Computed values

We ran DFT-r2SCAN on La$_2$AgAu [P2$_1$/m, #11] and found that its principal EFG component V$_{zz}$ at the Ag site is -8.34 ×10²¹ V/m² and its η of the EFG at Ag is 0.70.
We ran r²SCAN+U+rVV10 on KPbCoCl$_5$ [C2/c, #15] and found that its principal EFG component V$_{zz}$ at the Co site is 1.63 ×10²¹ V/m², its η of the EFG at Co is 0.65, its magnitude of C$_Q$(Co) is 16.6 MHz and its highest Co NQR frequency is 3.40 MHz.
When MnFeAlB2 [Amm2] is calculated with DFT-r2SCAN, the principal EFG component V$_{zz}$ at the Mn site is -1.34 ×10²¹ V/m², the η of the EFG at Mn is 0.64, the magnitude of C$_Q$(Mn) is 10.7 MHz, the highest Mn NQR frequency is 2.99 MHz, the principal EFG component V$_{zz}$ at the Fe site is -0.64 ×10²¹ V/m² and the η of the EFG at Fe is 0.44.
We ran DFT-r2SCAN on Rb$_2$Ca(SeO$_3$)$_2$ [R-3m, #166] and found that its principal EFG component V$_{zz}$ at the Rb site is -0.71 ×10²¹ V/m², its η of the EFG at Rb is 0.00, its magnitude of C$_Q$(Rb) is 2.28 MHz, its highest Rb NQR frequency is 1.14 MHz, its principal EFG component V$_{zz}$ at the Ca site is -1.27 ×10²¹ V/m² and its η of the EFG at Ca is 0.00.
We ran r²SCAN+rVV10 on RbAcHgSe$_3$ [P2$_1$/m, #11] and found that its principal EFG component V$_{zz}$ at the Rb site is 1.79 ×10²¹ V/m², its η of the EFG at Rb is 0.24, its magnitude of C$_Q$(Rb) is 5.77 MHz, its highest Rb NQR frequency is 2.91 MHz, its principal EFG component V$_{zz}$ at the Ac site is 20.5 ×10²¹ V/m² and its η of the EFG at Ac is 0.34.
When CaMg8Pd4 [I4/mmm] is calculated with DFT-r2SCAN, the principal EFG component V$_{zz}$ at the Ca site is 0.82 ×10²¹ V/m², the η of the EFG at Ca is 0.00, the magnitude of C$_Q$(Ca) is 0.814 MHz, the highest Ca NQR frequency is 0.174 MHz, the principal EFG component V$_{zz}$ at the Pd site is -10.1 ×10²¹ V/m² and the η of the EFG at Pd is 0.09.
We ran DFT-r2SCAN on ZrTaCo2Ir2Zn2 [P-4m2] and found that its principal EFG component V$_{zz}$ at the Zr site is 0.64 ×10²¹ V/m², its η of the EFG at Zr is 0.00, its magnitude of C$_Q$(Zr) is 2.72 MHz, its highest Zr NQR frequency is 0.815 MHz, its principal EFG component V$_{zz}$ at the Co site is -0.55 ×10²¹ V/m² and its η of the EFG at Co is 0.74.
When pyrite CuS$_2$ is calculated with DFT-r2SCAN, the principal EFG component V$_{zz}$ at the Cu site is 0.33 ×10²¹ V/m², the η of the EFG at Cu is 0.00, the magnitude of C$_Q$(Cu) is 1.75 MHz, the highest Cu NQR frequency is 0.877 MHz, the principal EFG component V$_{zz}$ at the S site is 17.8 ×10²¹ V/m² and the η of the EFG at S is 0.00.